Calculated properties

GaAl3P2As2 [Pm, #6], ε = +2.4% along [001], all other strain components zero by PBEsol → mh* (harmonic average over directions) 0.244 mₑ, energy relative to the unstrained structure 5.364 meV per atom, stress along the uniaxial loading direction (positive for tension) 3.339 GPa
Ga4TeSe2S, two-dimensional structure by WC → mh* (harmonic average over directions) 0.212 mₑ
elpasolite Cs2LiYCl6 [Fm-3m], +1% uniaxial strain along [110] by r²SCAN (remark: doubtful) → mh* (harmonic average over directions) 1.625 mₑ
Sc2O2Se [I4/mmm] by rSCAN → mh* (harmonic average over directions) 0.508 mₑ
NbOCl3 [P4_2/mnm, #136], at 4.5 GPa by rSCAN → mh* (harmonic average over directions) 1.193 mₑ
CdHgS2 [Pmm2], -3% biaxial strain in the (100) plane, other dimensions held by PBE (remark: doubtful: the gap is so narrow that the bands may be inverted) → mh* (harmonic average over directions) 0.132 mₑ
HfSi5N8 [R-3m] by r²SCAN → mh* (harmonic average over directions) 0.624 mₑ
SnSi2Ge3 [C222_1, #20] by GLLB-SC → mh* (harmonic average over directions) 0.117 mₑ
MnPbCl6 [R3] by rev-vdW-DF2 → mh* (harmonic average over directions) 2.968 mₑ, largest local magnetic moment (spin contribution) 2.800 Bohr magnetons
GeSe, two-dimensional structure, +0.8% uniaxial strain along the shortest lattice vector by PBEsol → mh* (harmonic average over directions) 0.117 mₑ, energy relative to the unstrained structure 0.277 meV per atom, uniaxial stress (tension positive) 0.335 N/m
La2ScAlN4 [R3m] by WC (remark: doubtful: the gap is so narrow that the bands may be inverted) → mh* (harmonic average over directions) 0.756 mₑ
TaNbO5 [Pm, #6], ε_[001] = -1.5%, uniaxial by PBE (remark: doubtful) → mh* (harmonic average over directions) 2.088 mₑ